* m-HfO2, pair made of a Lu atom occupying a Hf lattice site and a F atom occupying an O lattice site, charge -1, spin 1/2, on the O site with 3 Hf at a mean 2.08 Å, about C1 symmetry, nucleus: Hf with 7 O at 2.04 to 2.24 Å, 3.53 Å from the atom with the most spin: r²SCAN on HSE06 geometries (remark: hardly checked against measurements for such a metal; the orbital term is left out, and may be large; the isotropic part lacks core polarization) A_iso(¹⁷⁷Hf) 9.99 MHz, ¹⁷⁷Hf anisotropic hyperfine parameter b (A∥ = a + 2b) -0.34 MHz